Simulation summary

With rev-vdW-DF2, we obtain for monolayer WS2 on a polar monolayer of CuBiP2S6 (2×2 on 1×1 cells, the polar layer strained to fit, the polar layer's dipole away from WS2, which lies on its side without the Cu) (remark: not checked against measurements) an Ev(WS2) − Ev(polar layer) of 0.512 eV, an energy of the highest WS2 valence state with respect to the vacuum underneath the polar layer of -5.615 eV, a conduction band offset ΔEc (WS2 minus polar layer) of 0.392 eV and a conduction band minimum of WS2 relative to the vacuum level below the polar layer of -3.739 eV.

Calculations on the reaction Ti-O + H2O → Ti-OH + H-O of one molecule with one Ti-O bond in glassy TiSi2O6 (local environment of one typical 1.81 Å bond: 4 O around the attacked Ti, 1 Si and 1 Ti on the leaving O, whose remaining bond makes 155° with that bond) with r2SCAN+rVV10 (remark: not checked against measurements; a learned potential made the glass; other bonds change too; the search is unsure in glasses with a metal) yield a pre-reaction complex (PRC) formation energy from the free gas molecule and the empty glass host of -0.55 eV.